Relaxed structures from a DFT study of an O vacancy near the interface of HfO2 on GaAs(110)

They can include metastable forms and reference structures, such as a clean host or a free molecule. Learned potentials proposed many of the starting structures, and made any amorphous part.

A periodic cell (As48Ga48H4Hf39O77), relaxed in HSE06:
216
Lattice="11.3358 0 0 0 12.0234 0 -0.0142 0.5917 27.5038" pbc="T T T"
As 7.092 0.171 0.031
As 1.26 0.107 0.316
Ga 8.289 2.304 0.293
As 6.899 4.347 0.339
Ga 2.844 2.045 0.427
As 1.335 4.029 0.443
Ga 2.669 10.147 0.539
Ga 8.683 10.389 0.514
Ga 8.464 6.172 0.69
As 1.282 8.081 0.735
As 7.317 8.331 0.684
Ga 2.618 6.03 0.796
Ga 5.853 0.194 2.212
As 9.873 2.176 2.287
Ga 0.05 0.205 2.426
As 4.3 2.115 2.426
Ga 5.66 4.168 2.445
As 4.313 10.246 2.366
Ga 0.011 4.105 2.478
As 4.322 6.207 2.508
Ga 5.695 8.243 2.534
As 9.962 6.138 2.587
As 9.964 10.248 2.583
Ga 11.26 8.2 2.721
As 7.097 0.164 4.365
Ga 8.532 2.152 4.36
As 7.095 4.143 4.445
As 1.496 4.152 4.43
Ga 2.896 10.235 4.412
As 1.455 0.201 4.455
Ga 2.938 2.151 4.458
Ga 8.49 6.149 4.527
Ga 2.884 6.186 4.505
As 7.12 8.191 4.524
Ga 8.514 10.215 4.536
As 1.493 8.205 4.566
Ga 5.72 0.163 6.388
As 9.962 2.171 6.379
Ga 0.06 4.169 6.413
As 4.288 10.196 6.444
Ga 0.048 0.172 6.479
As 4.303 2.155 6.485
Ga 5.712 4.158 6.467
As 4.314 6.175 6.507
As 9.968 6.173 6.476
Ga 0.051 8.183 6.542
Ga 5.708 8.196 6.517
As 9.974 10.185 6.514
Ga 8.556 2.168 8.393
As 1.504 4.177 8.392
As 7.161 12.166 8.375
Ga 2.877 2.145 8.476
As 7.13 4.166 8.465
Ga 2.916 6.18 8.524
Ga 8.549 6.174 8.468
As 1.491 8.169 8.521
As 7.134 8.19 8.523
Ga 2.883 10.193 8.466
Ga 8.587 10.171 8.532
As 1.451 12.18 8.511
Ga 5.725 12.166 10.343
As 10.039 2.178 10.364
Ga 0.114 4.183 10.373
Ga 5.663 4.151 10.441
As 9.984 6.158 10.444
As 4.289 2.123 10.474
Ga 0.11 8.123 10.539
Ga 5.703 8.221 10.525
As 10.05 10.139 10.539
As 4.247 10.197 10.499
As 4.311 6.196 10.562
Ga 0.08 12.181 10.57
As 7.334 12.168 12.203
Ga 8.57 2.249 12.285
As 1.624 4.128 12.305
Ga 8.436 6.164 12.335
As 7.09 4.148 12.407
As 7.113 8.213 12.537
Ga 8.63 10.129 12.528
Ga 2.796 10.179 12.53
Ga 2.978 2.083 12.568
As 1.487 8.097 12.592
Ga 3.013 6.13 12.689
As 1.425 12.203 12.673
Ga 5.732 12.082 13.926
Ga 0.095 4.451 14.097
As 10.094 2.316 14.244
As 9.727 6.098 14.344
Ga 11.142 8.129 14.383
As 4.41 2.034 14.538
Ga 5.832 4.074 14.515
As 4.221 10.214 14.454
Ga 5.705 8.235 14.575
As 4.446 6.114 14.734
As 9.848 10.232 14.713
Ga 11.223 12.235 14.69
H 9.084 2.421 15.375
O 1.214 5.129 15.376
O 6.538 11.74 15.604
O 7.125 3.923 15.918
H 6.527 8.494 15.972
O 0.398 8.012 16.254
O 0.178 0.772 16.573
Hf 4.424 12.007 16.631
Hf 8.455 5.434 16.747
O 8.931 7.512 16.741
Hf 1.3 6.208 16.907
O 6.586 6.174 17.086
Hf 10.209 8.949 17.244
Hf 7.277 11.442 17.363
O 3.156 1.337 17.461
O 2.962 7.492 17.513
O 2.714 10.899 17.456
O 5.981 1.114 17.614
O 8.877 3.575 17.567
O 5.006 3.843 17.634
Hf 4.541 5.988 17.646
Hf 10.421 2.269 17.742
Hf 6.748 2.922 17.715
O 2.753 4.981 17.68
O 8.288 9.687 17.732
O 5.328 10.518 17.678
O 8.855 0.786 17.803
O 11.056 5.451 17.867
Hf 7.326 7.854 18.097
Hf 1.461 12.401 18.108
O 1.083 2.593 18.188
Hf 3.574 9.268 18.335
Hf 3.164 3.162 18.439
O 5.214 7.746 18.572
O 8.461 6.227 18.736
O 10.883 10.466 18.66
O 10.66 7.907 18.979
O 10.994 1.021 19.272
O 7.452 11.324 19.494
Hf 9.427 11.799 19.639
O 7.101 3.289 19.73
O 4.79 5.407 19.711
Hf 10.302 5.952 19.661
O 10.384 3.526 19.814
O 1.992 9.294 19.767
O 2.142 0.945 20.001
O 4.373 2.485 19.977
O 2.177 3.93 20.068
O 7.038 8.404 20.1
O 4.333 9.918 20.073
Hf 0.036 9.181 20.371
Hf 0.749 2.534 20.539
Hf 5.395 7.119 20.692
Hf 6.285 10.254 20.707
O 8.895 1.241 20.979
Hf 8.709 3.371 21.03
Hf 5.523 3.883 21.045
O 0.513 6.377 21.004
O 9.034 5.365 21.151
O 3.368 7.146 21.244
O 10.087 10.66 21.188
Hf 3.703 1.021 21.328
O 5.411 11.919 21.421
Hf 2.291 5.35 21.531
O 10.007 8.127 21.631
Hf 3.079 9.209 21.669
O 5.221 8.814 21.993
O 0.107 1.343 22.1
O 0.83 3.828 22.154
O 1.101 8.882 22.176
O 3.976 4.384 22.287
O 7.497 10.766 22.343
O 5.337 2.15 22.379
O 7.168 4.053 22.38
O 3.117 11.166 22.387
O 2.66 2.015 22.638
Hf 7.81 6.157 22.661
Hf 9.145 9.556 22.798
Hf 9.664 0.851 22.88
O 9.365 2.966 22.934
Hf 0.087 7.237 23.037
O 7.659 8.206 23.291
Hf 6.139 12.248 23.269
O 1.788 6.036 23.364
O 5.806 6.481 23.355
O 9.85 6.059 23.546
Hf 0.824 2.549 23.743
O 7.78 1.138 23.902
Hf 4.107 3.031 23.932
O 3.418 8.95 23.931
O 9.969 11.134 23.866
Hf 5.724 8.572 23.959
O 10.171 8.567 24.211
O 5.52 10.592 24.245
Hf 7.774 3.134 24.301
O 4.5 0.901 24.386
Hf 3.359 11.298 24.433
O 10.649 1.44 24.642
O 7.781 5.3 24.616
O 1.675 12.347 24.657
O 5.912 3.433 24.842
O 2.315 3.223 24.886
O 0.131 4.328 24.871
O 3.951 4.962 24.887
Hf 5.742 5.665 25.225
O 0.764 7.246 25.191
Hf 1.978 5.284 25.274
O 0.87 9.842 25.346
Hf 9.8 5.243 25.378
Hf 11.291 11.697 25.431
O 5.582 7.598 25.66
Hf 2.463 8.549 25.656
O 8.94 3.453 25.947
Hf 10.681 8.611 26.12
O 3.358 10.297 26.278
O 3.031 6.785 26.406
O 9.68 6.848 26.63
O 9.979 10.454 26.651
H 3.9 2.598 26.785
H 6.399 8.835 26.995

A periodic cell (As96Ga96H8Hf78O155, charge +2), relaxed in HSE06:
433
Lattice="11.3358 12.0234 0 -11.3358 12.0234 0 -0.0142 0.5917 27.5038" pbc="T T T"
As -4.289 12.123 0.003
Ga 8.207 14.289 0.103
Ga -3.074 14.234 0.16
As -10.092 12.132 0.297
As 1.246 12.123 0.305
As 6.889 16.387 0.273
As 1.319 4.037 0.418
Ga -8.51 14.073 0.439
Ga 2.827 14.065 0.426
As 1.311 16.063 0.424
Ga -2.647 10.357 0.488
Ga 8.671 10.371 0.453
As -4.378 16.338 0.492
Ga -2.842 6.15 0.631
As -4.01 8.303 0.645
As 7.292 8.306 0.618
Ga 2.658 10.148 0.571
Ga -8.678 10.157 0.558
As 1.282 8.075 0.726
Ga -2.82 18.215 0.654
As 1.279 20.107 0.708
Ga 2.612 6.024 0.807
Ga 2.614 18.053 0.79
As -1.527 2.176 2.186
Ga -5.489 12.201 2.208
Ga 5.84 12.21 2.192
As -1.5 14.188 2.223
Ga 0.001 0.221 2.393
As -7.031 10.239 2.364
As 4.305 10.241 2.374
Ga 0.03 12.232 2.414
As -7.057 14.119 2.434
As 4.289 14.14 2.411
Ga 5.652 16.191 2.406
Ga -0.031 4.084 2.454
As 4.304 6.203 2.52
Ga -5.642 8.235 2.501
Ga 5.685 8.234 2.513
Ga -0.022 16.112 2.465
Ga -5.725 16.173 2.544
As 4.312 18.228 2.493
As -1.401 22.265 2.536
As -1.39 6.132 2.562
As -1.379 10.242 2.561
As -1.379 18.167 2.579
Ga -0.089 8.192 2.714
Ga -0.085 20.233 2.702
As 7.078 12.198 4.341
Ga -2.816 14.171 4.327
Ga 8.513 14.185 4.302
As 1.461 4.153 4.407
Ga -8.466 10.245 4.399
Ga 2.873 10.236 4.413
As -9.923 12.228 4.423
As -4.255 12.191 4.356
As 1.438 12.232 4.438
Ga 2.92 14.182 4.446
As 1.468 16.179 4.412
As 7.074 16.174 4.414
Ga -2.866 6.154 4.51
Ga 2.849 6.187 4.513
As -4.234 8.196 4.495
As 7.101 8.198 4.504
Ga -2.837 10.217 4.514
Ga 8.492 10.224 4.506
Ga -8.437 14.173 4.458
As -4.246 16.167 4.481
Ga -2.866 18.184 4.518
Ga 2.86 18.211 4.487
As 1.474 20.237 4.548
As 1.467 8.21 4.565
As -1.408 2.188 6.339
Ga 0.029 4.181 6.398
As -7.077 10.214 6.425
As 4.263 10.208 6.439
Ga -5.642 12.2 6.378
Ga 5.694 12.199 6.367
As -1.396 14.204 6.354
Ga 0.034 16.199 6.402
Ga 5.685 16.195 6.443
Ga 0.012 0.19 6.453
As -1.399 6.184 6.47
As 4.285 6.185 6.51
Ga -5.66 8.208 6.479
Ga 0.02 8.193 6.543
Ga 5.679 8.205 6.503
As -1.386 10.2 6.496
Ga 0.029 12.207 6.465
As -7.064 14.191 6.478
As 4.278 14.193 6.475
Ga -5.653 16.189 6.487
As -1.39 18.208 6.464
As 4.283 18.211 6.487
Ga 0.023 20.221 6.522
As -1.392 22.222 6.489
As 1.47 4.202 8.381
Ga -8.491 10.222 8.441
As -4.209 12.191 8.367
As 7.129 12.189 8.356
Ga -2.806 14.208 8.372
Ga 8.52 14.216 8.358
As 1.472 16.214 8.385
As 7.093 16.211 8.45
Ga -2.823 6.195 8.468
Ga 2.883 6.202 8.53
As -4.234 8.212 8.476
As 1.456 8.188 8.527
As 7.104 8.207 8.512
Ga -2.783 10.192 8.508
Ga 2.852 10.208 8.459
Ga 8.552 10.191 8.509
As -9.923 12.211 8.483
As 1.424 12.198 8.501
Ga -8.492 14.195 8.47
Ga 2.852 14.186 8.473
As -4.232 16.208 8.473
Ga -2.816 18.216 8.455
Ga 2.876 18.219 8.503
As 1.461 20.217 8.499
As -1.346 2.224 10.338
Ga -5.65 12.202 10.336
Ga 5.692 12.193 10.326
As -1.328 14.226 10.347
Ga 0.073 4.222 10.358
Ga -5.701 16.207 10.447
Ga 0.085 16.227 10.374
Ga 5.629 16.206 10.433
As -1.378 18.208 10.429
As -1.402 6.187 10.467
Ga 0.065 8.148 10.544
Ga -5.677 8.245 10.459
Ga 5.674 8.243 10.522
As -7.123 10.231 10.464
As -1.331 10.164 10.522
As 4.219 10.221 10.491
Ga -11.301 12.228 10.536
As -7.086 14.189 10.474
As 4.257 14.173 10.48
As 4.271 18.246 10.534
Ga 0.073 20.179 10.512
As -1.317 22.2 10.516
As 4.277 6.223 10.576
Ga 0.042 12.2 10.554
As -4.046 12.196 12.2
As 7.304 12.209 12.187
As 1.538 4.184 12.325
Ga -2.811 14.298 12.256
Ga 8.514 14.327 12.257
As 1.592 16.189 12.315
Ga -2.9 18.226 12.336
Ga -2.957 6.221 12.367
As -4.264 16.215 12.409
As 7.028 16.226 12.428
As -4.314 8.24 12.474
As 7.101 8.247 12.534
Ga -2.771 10.13 12.496
Ga -8.574 10.226 12.487
Ga 2.752 10.207 12.508
Ga 8.606 10.167 12.508
As 1.451 8.124 12.606
As -9.939 12.254 12.623
Ga 2.934 14.134 12.576
Ga -8.407 14.175 12.564
As 1.468 20.162 12.551
Ga 2.967 6.16 12.703
As 1.375 12.226 12.665
Ga 2.991 18.189 12.669
Ga -5.658 12.113 13.915
Ga 5.703 12.131 13.908
Ga 0.004 4.545 14.132
Ga 0.089 16.471 14.137
As -1.297 2.374 14.217
As -1.288 14.37 14.216
As -1.575 18.182 14.333
As -1.696 6.234 14.436
Ga -0.208 8.21 14.417
As -7.177 10.25 14.417
As 4.189 10.262 14.425
Ga -0.156 20.204 14.373
Ga -5.684 8.267 14.534
As -6.974 14.109 14.539
Ga -5.521 16.124 14.51
Ga 5.7 16.207 14.506
Ga 5.71 8.322 14.579
Ga -0.219 12.229 14.641
Ga 11.2 12.297 14.61
As 4.369 14.092 14.565
As 4.468 6.173 14.747
As -1.573 10.211 14.687
As -1.486 22.303 14.705
As 4.307 18.216 14.79
O 1.226 5.191 15.328
H 9.013 14.421 15.335
H -2.299 14.48 15.348
O 1.167 17.002 15.512
O 6.543 11.722 15.555
O -4.884 11.754 15.61
H -4.747 8.502 15.767
O -4.215 16.048 15.935
O 7.003 16.149 15.947
H 6.538 8.642 15.985
O 0.314 8.052 16.317
O 0.471 20.05 16.262
O 0.152 0.833 16.51
O 0.052 12.793 16.535
Hf -6.968 12.012 16.59
Hf 4.361 11.998 16.609
Hf -2.927 17.616 16.674
O -2.402 19.702 16.733
Hf -3.019 5.555 16.782
Hf 1.416 6.289 16.842
Hf 1.463 18.26 16.881
O -4.756 18.383 17.055
O -2.713 7.854 17.228
Hf -1.046 21.064 17.197
Hf -1.179 9.07 17.334
Hf 7.253 11.501 17.317
O -2.45 3.637 17.418
O -4.817 6.246 17.443
O 2.672 10.834 17.405
Hf -4.138 11.648 17.395
O 3.04 7.537 17.451
O -8.639 10.856 17.465
O 5.941 13.162 17.519
O -8.231 13.324 17.461
O -5.497 13.265 17.51
O 3.074 13.27 17.492
O -2.316 15.905 17.522
Hf 4.607 6.016 17.606
Hf 6.768 14.945 17.631
O 3.165 19.567 17.632
Hf -0.902 2.334 17.658
O 2.85 4.991 17.662
O 5.329 10.526 17.68
O -6.011 10.563 17.737
O 8.807 12.901 17.737
O -2.819 13.365 17.689
Hf -0.973 14.385 17.655
Hf -4.415 14.927 17.672
O -2.41 10.672 17.799
O 5.004 15.829 17.784
O -6.241 15.92 17.771
O 2.803 17.019 17.837
O 0.034 5.47 17.95
O 8.421 9.858 17.885
O -0.028 17.644 18.003
Hf 4.575 18.042 17.977
Hf 1.273 12.25 18.067
Hf -9.973 12.338 18.057
Hf -3.985 20.031 18.125
O 1.112 2.585 18.193
O 1.042 14.55 18.216
Hf 3.577 9.307 18.341
Hf -7.672 9.366 18.434
Hf 3.134 15.092 18.421
Hf -8.088 15.156 18.387
O -0.255 22.604 18.596
O 5.191 7.786 18.655
O -0.04 10.491 18.706
O -2.875 18.411 18.723
O -2.649 5.911 18.771
Hf -3.958 7.534 18.931
O -0.71 7.933 19.04
O -0.68 20.062 18.991
O -0.549 13.035 19.148
O -0.405 1.071 19.196
O -6.096 7.746 19.186
O 7.357 11.522 19.48
O -4.076 11.785 19.498
Hf 9.39 11.834 19.544
Hf -2.004 11.714 19.582
Hf -1.003 18.119 19.631
O -0.894 3.55 19.719
Hf -0.8 5.924 19.662
O 7.104 15.219 19.657
O -4.189 15.278 19.712
O 2.068 9.138 19.801
O -0.943 15.58 19.792
O 2.05 21.289 19.811
O -3.692 9.252 19.852
O 4.894 17.259 19.945
O -6.183 17.402 19.943
O 2.291 3.9 20.033
O -9.328 12.828 19.977
O 1.915 12.752 19.989
O 4.32 14.211 20.028
O 7.024 8.554 20.127
O 4.214 10.243 20.089
O -6.962 14.332 20.079
O 2.211 15.768 20.102
O -7.107 10.313 20.179
Hf 0.773 2.538 20.447
Hf 0.1 9.174 20.369
Hf 0.077 21.284 20.355
Hf 0.662 14.476 20.479
Hf 5.382 7.202 20.738
Hf 6.223 10.431 20.668
Hf -5.057 10.468 20.65
O -4.156 6.814 20.833
Hf -2.587 3.436 20.905
O 8.944 13.294 20.92
O 0.676 6.408 21.04
O -2.405 13.293 20.993
Hf -2.589 15.417 20.971
Hf 5.495 15.516 20.986
Hf -5.806 15.689 21.029
O 0.52 18.343 21.036
O -1.263 10.62 21.099
O -2.271 17.477 21.117
O -1.288 22.679 21.081
O -1.974 5.323 21.23
O 3.432 7.157 21.219
Hf -7.8 12.743 21.256
Hf 3.456 12.702 21.256
Hf 5.187 18.817 21.25
O 3.206 19.124 21.354
Hf 2.363 5.278 21.562
O -5.91 12.115 21.588
O 5.375 12.06 21.571
Hf 2.188 17.216 21.552
O -1.319 20.125 21.633
O -1.315 8.059 21.686
Hf -8.256 9.215 21.694
Hf 3.058 9.21 21.682
O -6.1 8.813 21.872
O 5.156 8.999 21.925
O 0.166 1.372 22.053
O 0.972 3.78 22.125
O 0.162 13.31 22.108
O 7.189 16.35 22.11
O 1.103 8.919 22.206
O 0.857 15.735 22.161
O -4.113 16.314 22.232
O 4.072 16.35 22.24
O 1.092 20.94 22.175
O 7.475 10.779 22.33
O -7.268 16.312 22.31
O -3.841 10.826 22.352
O -8.296 11.111 22.493
O 3.017 11.101 22.488
O -5.214 18.691 22.483
Hf -3.21 6.279 22.586
O -8.458 13.937 22.623
O 2.856 13.949 22.6
O 5.866 14.323 22.683
Hf -3.234 18.264 22.728
O -2.045 3.002 22.814
Hf -2.162 9.582 22.76
Hf 9.692 12.952 22.841
O -5.437 14.349 22.762
Hf -2.15 21.628 22.765
Hf -1.667 12.921 22.882
O -2.01 15.028 22.892
Hf 0.155 19.285 23.041
Hf 0.178 7.253 23.068
O -5.502 6.509 23.167
O -3.622 8.266 23.343
O 1.877 6.015 23.376
Hf 6.225 12.243 23.379
Hf -5.1 12.277 23.395
O 1.753 17.96 23.369
O -3.56 20.298 23.408
O -1.378 6.068 23.606
O -1.392 18.057 23.646
Hf 0.96 2.467 23.73
Hf 5.802 8.617 23.812
O -1.32 11.145 23.809
O 10.023 11.173 23.784
Hf 0.936 14.44 23.77
Hf -5.566 8.653 23.893
O -7.866 8.898 23.916
O 3.456 8.914 23.945
O -3.433 13.146 24.043
O 7.889 13.15 23.969
Hf -7.106 15.051 24.006
Hf 4.198 15.069 23.961
Hf -3.754 15.17 24.044
Hf 7.582 15.197 24.003
O -1.095 8.597 24.188
O -1.075 20.625 24.162
O -5.827 10.603 24.28
O 5.549 10.557 24.301
O 4.559 12.93 24.433
O -3.551 5.323 24.469
Hf 3.396 11.31 24.518
Hf -7.947 11.35 24.515
O -6.775 12.951 24.478
O -0.62 1.475 24.577
O -9.631 12.434 24.649
O -0.627 13.465 24.634
O -3.642 17.367 24.571
O 1.714 12.399 24.657
O 3.988 17.065 24.784
O 2.416 3.239 24.856
O 0.193 4.28 24.856
O 4.065 4.997 24.882
O 2.409 15.249 24.854
O 0.176 16.264 24.911
O 5.903 15.553 24.991
O -5.398 15.455 25.13
O 0.856 7.265 25.182
Hf 5.797 17.709 25.191
O 0.855 19.311 25.156
Hf 2.052 5.273 25.28
O 5.692 7.403 25.321
O 0.928 9.858 25.346
Hf 2.019 17.295 25.282
O 0.93 21.91 25.33
Hf -1.532 5.098 25.359
Hf -0.036 11.663 25.414
Hf -1.508 17.106 25.426
Hf -0.032 23.723 25.395
O -5.697 7.625 25.539
Hf -5.501 17.499 25.595
Hf 2.517 8.538 25.675
Hf 2.521 20.572 25.662
O -2.53 3.374 25.753
O -2.525 15.419 25.83
Hf -0.626 8.567 26.098
Hf -0.616 20.615 26.083
O -7.942 10.316 26.293
O 3.399 10.303 26.31
O 3.128 6.779 26.429
O 3.084 18.801 26.406
O -1.619 6.772 26.563
O -1.34 10.424 26.608
O -1.616 18.819 26.581
O -1.348 22.463 26.58
H -7.447 14.64 26.801
H 3.883 14.631 26.782
H 6.389 8.811 26.915
H -4.919 8.85 26.949
As 7.018 12.731 27.485
